Within BLYP, ordered Cd0.25Zn0.75Se (P-4m2) is found to have a volume of 25.9 Å³/atom.